Computed values

We ran r2SCAN meta-GGA on an O atom (bonded to 1 In, 1 Ga and 1 Zn; to 2 In and 1 Ga without the defect; 4.00 Å from the defect) at an O vacancy holding one H (charge -1; as H on metal; the missing O was bonded to 2 In, 1 Ga and 1 Zn; nearest metals Zn at 1.8 Å, In at 1.8 Å, Zn at 2.5 Å, In at 2.7 Å and In at 3.5 Å) in amorphous InGaZnO_x (In/Ga/Zn molar ratio 4/1/1) (remark: not checked against measurements; a learned potential made the glass; it may ionize in a larger cell; metals trap two of the electrons, and in HSE06 such forms are almost never as stable as charge +1; without the cell's charged background, about 0.2 eV higher per unit of positive charge; with the core hole its sign may differ) and found that its initial-state O 1s binding-energy shift (relative to its element's mean in the defect-free film) is 0.07 eV and its initial-state O 1s binding-energy shift (relative to the same atom without the defect) is -0.11 eV.
When cubic zinc-blende GaN with 16.7% of the cations substituted by Zn and 16.7% by Zr (fully relaxed, single Ga32Zn8Zr8N48 SQS) is calculated with HSE06 on r2SCAN+rVV10 geometries (remark: not checked against measurements; sensitive to the k-mesh or electronic state), the energy relative to the wurtzite phase is 20.9 meV per formula unit.
We ran RPBE on r2SCAN geometries on a Pd-for-Ru substitution (Pd_{Ru}) in ruthenium aluminide [Pm-3m] (Δμ_i ≤ 0 and vacancy E_f ≥ 0 as the only bounds on the rich limits, no limits from other compounds) (remark: not checked against measurements) and found that its solution energy (Ru-rich, Pd from bulk Pd) is -0.90 eV and its solution energy (Al-rich, Pd from bulk Pd) is -2.16 eV.
We ran r2SCAN+rVV10 on the band of the bend of OH bonded to Si (mixed with the motion of the slab's own bonds; the higher in wavenumber of 2 such; one mode per cell) at the reacting site before the step O-H* + Si(nPr)Cl3 → O-Si(nPr)Cl2* + HCl on (101)-oriented alpha-cristobalite SiO2 with 4.9 Q3 Si-OH surface sites per nm² (simulation cell of 1.6 nm²) (remark: not checked against measurements) and found that its infrared intensity (per cell, field normal to the surface) is 6.1 km/mol.
We ran DFT (PBEsol) on the band of the antisymmetric deformation of SiH3 bonded to Si (mixed with the scissor of SiH2 bonded to C and Si; 2 modes per cell) at the reacting site after the step Si2H6(g) → Si2H5* + H* (at the two atoms of one dimer (bare Si and bare C)) on pristine Si(001)(2×1) (simulation cell of 2.4 nm²) (remark: the product may have lower forms) and found that its harmonic wavenumber (intensity-weighted mean) is 862 cm-1.
We ran RPBE//r2SCAN+rVV10 on the ligand transfer F* + AlCl(CH3)2 → Cl* + AlF(CH3)2, which hands Cl to a top Hf atom (originally bonded to 5 F and 3 O) on HfO2(-111) (monoclinic, fluorinated surface, 18.3 F/nm²) (cell area 1.31 nm²) (remark: r2SCAN+rVV10 missed its lab check on barriers; a lower path may exist; the starting site has a lower form; the surface is metastable, as it has a lower form) and found that its activation barrier (from the adsorbed state) is 0.92 eV, its transition-state energy (relative to the separated reactants) is 0.93 eV and its reverse barrier (from the adsorbed products) is 0.34 eV.
When a random distribution of interstitial oxygen in rhodium silicide [Pnma] (c = 6.0/100 per lattice site, no phonons, direction-averaged) is calculated with PBEsol + Kubo-Greenwood (remark: not checked against measurements; may be somewhat high, as the method gives the perfect crystal a resistivity too; the host has few or slow carriers, so it may be off severalfold; many defects may have changed form on relaxing), the residual resistivity is 204 μΩ cm and the residual resistivity per defect concentration is 34 μΩ cm per % of sites.
When substitutional zinc (Zn_Hf) near the interface in an amorphous HfO2-on-InGaZn4O7 stack, both layers amorphous (distance to interface 1 = 1.0 Å, in a-HfO2, O coordination number 5) is calculated with HISS (remark: one site in one model; shallow levels aren't counted), the stable charge with the Fermi level at the VBM of amorphous InGaZn4O7 is 2 e and the stable charge with the Fermi level at the CBM of amorphous InGaZn4O7 is -2 e.
When the reaction Ni(acac)2(g) + 2/3 Si3H8(g) → NiSi2(s) + 3 C2H2(g) + 4 CO(g) + 20/3 H2(g) (acac: acetylacetonate) is calculated with r2SCAN+rVV10//rev-vdW-DF2 (remark: this method missed its lab check, putting depositions too far uphill), the electronic reaction energy is 13.04 eV, the reaction free energy with each gas at 1 bar (200 °C) is 3.60 eV, the reaction free energy with each gas at 1 bar (300 °C) is 1.95 eV and the reaction free energy with each gas at 1 bar (400 °C) is 0.29 eV.
When gaseous Te(SH)2 (name: bis(sulfanyl)tellurium) is calculated with CCSD(T)//ωB97X-D3(BJ) (remark: not checked against measurements), the vertical ionization energy is 8.79 eV, the adiabatic ionization energy is 8.32 eV, the adiabatic electron affinity is 1.40 eV and the anion vertical detachment energy is 2.51 eV.
We ran r2SCAN meta-GGA on C at the (11-24)[1-100] symmetric tilt grain boundary in hcp Ru (1.55 solute atoms per nm²) (remark: this method missed its lab check) and found that its segregation energy from its most stable site in bulk Ru (negative if bound) (most stable site) is -1.43 eV.
When an O–O defect pair (O_{i}–O_{i}) in 4H-silicon carbide [P6_3mc] (4H structure, net charge -2) is calculated with r2SCAN meta-GGA, the Bader charge of C (one atom 2.8 Å from the defect's centre) is -2.69 e, the Bader charge of C (mean over 2 atoms 3.0 Å from the defect's centre) is -2.71 e, the Bader charge of Si (one atom 3.2 Å from the defect's centre) is 2.73 e, the Bader charge of C (one atom 3.5 Å from the defect's centre) is -2.71 e, the Bader charge of C (one atom 3.8 Å from the defect's centre) is -2.71 e and the Bader charge of Si (one atom 3.9 Å from the defect's centre) is 2.75 e.
When Re vacancy in Al6Re [Cmcm] is calculated with RPBE + dilute-defect thermodynamics (remark: the same calculation in r2SCAN missed its lab check on diffusion in compounds), the effective (Arrhenius) formation energy at 300 °C (stoichiometric crystal) is 1.04 eV, the effective (Arrhenius) formation energy at 300 °C (0.2 at.% excess Al) is 0.04 eV and the effective (Arrhenius) formation energy at 300 °C (0.2 at.% excess Re) is 2.62 eV.
We ran scalar-relativistic ωB97M-V on an isolated pair of neutral Y and Tc atoms (lowest electronic state found, relative to the separate atoms) (remark: not checked against measurements) and found that its interaction energy (1.3 Å apart) is 40.13 eV, its interaction energy (1.4 Å apart) is 22.96 eV, its interaction energy (1.5 Å apart) is 12.28 eV, its interaction energy (1.6 Å apart) is 5.828 eV, its interaction energy (1.8 Å apart) is 0.152 eV and its interaction energy (2 Å apart) is -1.638 eV.
When aqueous [SbF3(OH)]⁻ (seesaw, singlet) is calculated with B3LYP-D4/C-PCM with no outer waters, the O-H bond length of the most positive H is 0.972 Å, the zero-point energy is 45.5 kJ/mol and the coordination number of Sb is 4.
When V_O–H complex near the a-HfO2/a-InGa3Zn2O8 interface (within non-crystalline HfO2, 0.2 Å from interface no. 1) is calculated with HSE06 hybrid DFT (remark: one site in one model), the net spin moment (charge state +1) is 0.00 μB, the length of the H atom's shortest bond, to Hf (charge state +1) is 2.108 Å and the intrinsic atomic orbital (IAO) charge of the H atom (charge state +1) is -0.29 e.
We ran r2SCAN-D4//ωB97X-D3(BJ) on the dipolar dissociation (DD) channel e⁻ + TeHF → H⁻ + [TeF]⁺ + e⁻ (gas phase) (remark: not checked against measurements) and found that its thermochemical threshold energy at 0 K is 11.01 eV.
We ran ωB97X-D3(BJ) on gaseous AsOBr3⁺ (doublet, cation of: tribromooxoarsenic) and found that its As-O distance is 1.737 Å, its As-Br distance (center to ligand) is 2.214 Å, its smallest Br-As-Br angle is 111 degrees, its largest Br-As-Br angle is 113 degrees, its smallest Br-As-O angle is 99 degrees and its largest Br-As-O angle is 110 degrees.
When La-doped wurtzite GaN with La on 33.3% of cation sites ((0001) film, +3% epitaxial strain, one Ga32La16N48 SQS supercell, single-domain state) is calculated with r2SCAN+rVV10 (remark: this method missed its lab check), the piezoelectric constant d33,f of a clamped film (along its normal) is 5.78 pm/V.
When the electron-induced dipolar dissociation of gaseous Ni(CO)(PF3) into Ni(CO)⁺ and PF3⁻ is calculated with PBE0-D3(BJ)//ωB97X-D3(BJ) (remark: not checked against measurements; the double hybrid and the other functionals disagree), the thermochemical threshold energy at 0 K is 9.18 eV.
We ran HSE06 hybrid DFT on Cr at an interstitial site (Cr_{i}) in GeSi3 [P-4m2] (chemically ordered alloy) (remark: a lower state may be missing; this method missed its lab check) and found that its highest stable charge is 1 e and its lowest stable charge is 0.00 e.
We ran LAK on r2SCAN geometries on an In atom (neighbours O at 2.05, 2.09, 2.13, 2.16 and 2.26 Å; nearest metal Ga at 3.25 Å; 4.47 Å from the defect) at an O vacancy (charge +1; the missing O was bonded to 2 In and 1 Ga; nearest metals Ga at 1.9 Å, In at 1.9 Å, In at 2.5 Å, Zn at 3.2 Å and In at 3.5 Å) in amorphous InGaZnO4 of low density (5.53 g/cm³) (remark: a learned potential made the glass; this form is never the stable one in HSE06) and found that its net s spin on the atom (in its PAW sphere) is 0.002 electrons, its net p spin on the atom (in its PAW sphere) is 0.003 electrons and its net d spin on the atom (in its PAW sphere) is 0.001 electrons.
We ran r2SCAN-D4//ωB97X-D3(BJ) on the gas-phase ion-pair formation e⁻ + Bi(OH)2 → Bi(OH)⁺ + OH⁻ + e⁻ (remark: not checked against measurements) and found that its thermochemical threshold energy at 0 K is 8.96 eV.
We ran DD-PBE0 on HSE06 geometries on P on Si's site in β-Si3N4 [P63/m] (charge 0, spin 1/2, about C1 symmetry, nucleus: N with 1 P at 1.68 Å and 2 Si at 1.74 to 1.76 Å, 1.68 Å from the atom with the most spin) (remark: this charge is never the stable one) and found that its isotropic ¹⁴N hyperfine coupling a is 52.4 MHz, its axial ¹⁴N hyperfine coupling b (A∥ = a + 2b) is 2.24 MHz, its quadrupole coupling eQVzz/h of ¹⁴N is -2.85 MHz and its net spin on the atom (in its Voronoi cell) is 0.076 electrons.